First-principles data

* low-density amorphous InGaZnO4 (5.53 g/cm³), In atom (bonded to 5 O; 3.38 Å from the defect) at interstitial H (charge -1; as a hydroxyl; nearest metals Zn at 2.4 Å, Ga at 2.5 Å, In at 2.5 Å, In at 2.8 Å and Ga at 3.2 Å): HSE06 on r2SCAN geometries (remark: such values missed their lab check, which had only other elements; a learned potential made the glass; metals trap two of the electrons, and in HSE06 such forms are almost never as stable as charge +1; includes a lasting rearrangement of the glass) ¹¹⁵In C_Q 274 MHz